{"compound": "SrIn5", "space_group": "P6/mmm", "system": "(10-10) surface, 13.4 Å film", "method": "DFT-LDA", "work function [eV]": 4.0}
{"compound": "intermetallic Au₃Ag₂In (112̄0)", "space_group": "P6̄m2", "system": "4.4 Å slab", "method": "GGA-PBEsol", "remark": "doubtful", "work function [eV]": 4.9}
{"compound": "intermetallic AuAg₅ (110)", "space_group": "P4/mmm", "system": "4.1 Å slab", "method": "HSE06 hybrid DFT", "work function [eV]": 4.5}
{"compound": "intermetallic BaZrIr (100)", "space_group": "P4/nmm", "system": "7.0 Å slab", "method": "vdW-DF3-opt1", "work function [eV]": 3.0}
{"compound": "intermetallic FeCo₅Al₄", "system": "(110) slab, thickness t ≈ 8 Å", "method": "vdW-DF2", "work function [eV]": 5.1}
{"compound": "Sc3Ag2Ga4", "space_group": "C2/m", "system": "(010) surface, 8.8 Å film", "method": "HSE06 hybrid DFT", "work function [eV]": 4.1}
{"compound": "Ag₂GaS₃ (silver gallium sulfide)", "space_group": "Cc", "system": "(010) slab, 6.0 Å slab", "method": "r2SCAN meta-GGA", "work function [eV]": 6.4}
{"compound": "Hf6AuAs2", "space_group": "P-62m", "system": "(10-10) surface, 12.8 Å film", "method": "r2SCAN meta-GGA", "work function [eV]": 4.0}
{"compound": "Na₆AsBi (112̄0)", "space_group": "P6̄m2", "system": "7.9 Å slab", "method": "optPBE-vdW", "work function [eV]": 3.7}
{"compound": "intermetallic NbNi₂Al₃ (110)", "space_group": "P4/mmm", "system": "8.1 Å slab", "method": "WC", "work function [eV]": 4.3}
{"compound": "intermetallic Ti₃TaSn₂ (101̄0)", "space_group": "P3̄m1", "system": "8.1 Å slab", "method": "HSE06 hybrid DFT", "work function [eV]": 4.3}
{"compound": "intermetallic MgAuZn₂ (100)", "space_group": "I4̄m2", "system": "10.1 Å slab", "method": "rev-vdW-DF2", "work function [eV]": 4.3}
{"compound": "intermetallic FeCo₆Ni₂", "system": "(001) slab, slab thickness of about 10 Å, surface indexed in the ordered cell", "method": "DFT-LDA", "work function [eV]": 4.6}
{"compound": "ScAsS", "space_group": "P4/nmm", "system": "(100) surface, 9.1 Å film", "method": "GGA-PBEsol", "work function [eV]": 5.0}
{"compound": "intermetallic Co₂Ag₂Cu (112̄0)", "space_group": "R3m", "system": "6.6 Å slab", "method": "r2SCAN meta-GGA", "work function [eV]": 4.2}
{"compound": "gallium monoxide (110)", "space_group": "Imm2", "system": "5.8 Å slab", "method": "SG4", "work function [eV]": 4.9}